DFT results

Within r²SCAN+rVV10 with HSE06 band edges, trigonal GeO₂(101̄1) with a ferroelectric orthorhombic HfO₂(110) overlayer, fit 2 is found to have a valence band offset of HfO₂ with respect to GeO₂ of 0.948 eV and a conduction band offset of HfO₂ with respect to GeO₂ of 1.56 eV.
Within HSE06 + spin-orbit coupling, the In₀.₃₁₂₅Ga₀.₆₈₇₅As₀.₆₈₇₅P₀.₃₁₂₅/AlP₀.₁₈₇₅As₀.₈₁₂₅ heterojunction on GaAs(001) is found to have a conduction band offset of AlP0.1875As0.8125 with respect to In0.3125Ga0.6875As0.6875P0.3125 of 0.115 eV, a valence band offset of In0.3125Ga0.6875As0.6875P0.3125 with respect to AlP0.1875As0.8125 of 0.600 eV, a calculated bandgap of In₀.₃₁₂₅Ga₀.₆₈₇₅As₀.₆₈₇₅P₀.₃₁₂₅ of 1.24 eV and a calculated bandgap of AlP0.1875As0.8125 of 1.96 eV.
Within r²SCAN+rVV10 with HSE06 band edges, a film of Os(0001) on rhombohedral Al₂O₃(0001) (remark: this method failed a lab check: a barrier's change between two metals on one substrate) is found to have an n-type barrier height of 3.57 eV and a p-type barrier height of 4.63 eV.
LaPt₂(100) on top of cubic CuI(110) was studied in r²SCAN+rVV10 (remark: this method failed a lab check: work of separation), where its work of separation (WoS) equals 1.52 J m⁻².
Within r²SCAN+rVV10, Pnma NiSi(001) on Fm-3m CaF2(111) is found to have a minimum interfacial distance of 1.78 angstrom and an interface dipole potential of 1.67 eV.
Within r²SCAN+rVV10 with HSE06 band edges, tetragonal BaTiO₃(100) with a NaF(100) overlayer is found to have a valence band offset of NaF with respect to BaTiO₃ of -2.30 eV and a conduction band offset of NaF with respect to BaTiO₃ of 3.26 eV.
Within r²SCAN+rVV10 with HSE06 band edges, a film of Pt(111) on rhombohedral Al₂O₃(0001) (remark: this method failed a lab check: a barrier's change between two metals on one substrate) is found to have an n-type barrier height of 4.92 eV and a p-type barrier height of 3.28 eV.
Within HSE06 + spin-orbit coupling, the InP₀.₅₆₂₅As₀.₄₃₇₅/In₀.₇₅Al₀.₂₅As₀.₂₅P₀.₇₅ heterojunction on InP(001) is found to have a conduction band offset of In0.75Al0.25As0.25P0.75 with respect to InP0.5625As0.4375 of 0.411 eV, a valence band offset of InP0.5625As0.4375 with respect to In0.75Al0.25As0.25P0.75 of 0.246 eV, a calculated bandgap of InP0.5625As0.4375 of 0.896 eV and a calculated bandgap of In₀.₇₅Al₀.₂₅As₀.₂₅P₀.₇₅ of 1.55 eV.
Within r²SCAN+rVV10, NaF(100) on top of BaF₂(111) is found to have a work of separation (WoS) of 0.309 J m⁻², a minimum interfacial distance of 2.37 angstrom and an interface dipole potential of -0.596 eV.
Ca2PbTiO6 (R3) was studied in DFT (r2SCAN), where its heat of formation equals -2.65 eV per atom.
Within r²SCAN+rVV10, rhombohedral BaTiO₃(112̄0) on top of SiGe(110) is found to have a work of separation (WoS) of 1.78 J m⁻², a minimum interfacial distance of 1.70 angstrom and an interface dipole potential of -1.40 eV.
Within r²SCAN+rVV10, 1T'-MoTe₂(001) on top of YH₂(111) is found to have a work of separation (WoS) of 1.50 J m⁻², a minimum interfacial distance of 2.93 angstrom and a contact potential difference V_CPD of 1.84 eV.
Na₅Mg₆Zn₄Al₅S₂₀ (Pc) was studied in DFT (r2SCAN), where its heat of formation equals -1.38 eV per atom.
NbGa₃(101) on top of hexagonal BN(0001) was studied in r²SCAN+rVV10, where its minimum interfacial distance equals 3.30 angstrom and its interface dipole potential equals 0.504 eV.
Within DFT (r2SCAN), TiWB3 (Cmcm) is found to have a theoretical density of 9.51 g/cc, a ΔE vs. competing phases of 2 meV atom⁻¹, an atomisation energy per atom of 7.06 eV per atom and a density of states at the Fermi energy of 0.25 per eV per atom.
Within r²SCAN+rVV10 with HSE06's edges, NbMo₂BC (Cmcm) (partner: GaN(10-10)) is found to have an electron Schottky barrier in contact with GaN(101̄0) from r2SCAN+rVV10 using HSE06 band edges of 1.22 eV and a p-type Schottky barrier height on GaN(101̄0) (r2SCAN+rVV10 with HSE06 band edges) of 2.02 eV.
hexagonal CdSe(101̄0) on top of Bi₂Te₂S(0001) was studied in r²SCAN+rVV10, where its work of separation (WoS) equals 0.314 J m⁻², its minimum interfacial distance equals 3.17 angstrom and its interface dipole potential equals 0.598 eV.
a film of HoRh(100) on BAs(100), fit 2 was studied in r²SCAN+rVV10 with HSE06 band edges (remark: this method failed a lab check: a barrier's change between two metals on one substrate; 4f levels left out), where its n-type barrier height equals 1.23 eV and its p-type barrier height equals 0.520 eV.
Within HSE06 + spin-orbit coupling, In0.375Ga0.625As0.8125Sb0.1875/In0.1875Al0.0625Ga0.75As0.5Sb0.5 on InP(001) is found to have a conduction band offset of In₀.₁₈₇₅Al₀.₀₆₂₅Ga₀.₇₅As₀.₅Sb₀.₅ with respect to In₀.₃₇₅Ga₀.₆₂₅As₀.₈₁₂₅Sb₀.₁₈₇₅ of 0.374 eV, a valence band offset of In₀.₃₇₅Ga₀.₆₂₅As₀.₈₁₂₅Sb₀.₁₈₇₅ with respect to In₀.₁₈₇₅Al₀.₀₆₂₅Ga₀.₇₅As₀.₅Sb₀.₅ of -0.225 eV, a calculated bandgap of In₀.₃₇₅Ga₀.₆₂₅As₀.₈₁₂₅Sb₀.₁₈₇₅ of 0.505 eV and a calculated bandgap of In₀.₁₈₇₅Al₀.₀₆₂₅Ga₀.₇₅As₀.₅Sb₀.₅ of 0.653 eV.
Within r²SCAN+rVV10 with HSE06 band edges, Sr₄As₂O(001) with a LiTa₃O₈(010) overlayer is found to have a valence band offset of LiTa₃O₈ with respect to Sr₄As₂O of -3.62 eV and a conduction band offset of LiTa₃O₈ with respect to Sr₄As₂O of -0.463 eV.
Fm-3m CaF2(111) on R-3m NaLuS2(0001) was studied in r²SCAN+rVV10 with HSE06 band edges, where its valence band offset of CaF₂ with respect to NaLuS₂ equals -5.03 eV and its conduction band offset of CaF₂ with respect to NaLuS₂ equals 1.21 eV.
WN(101̄0) on top of Ta₂C(011̄1) was studied in r²SCAN+rVV10, where its work of separation (WoS) equals 3.43 J m⁻², its minimum interfacial distance equals 2.05 angstrom and its contact potential difference V_CPD equals 0.629 eV.
FeTi₂O₅F (I4₁md) was studied in r²SCAN+U, where its G equals 50 GPa and its modulus of elasticity in tension equals 136 GPa.
an a-B₂Si₂O₇/GaN gate stack was studied in r²SCAN with hybrid band edges (remark: a learned potential made the glass), where its valence band offset of GaN with respect to B₂Si₂O₇ equals 3.14 eV.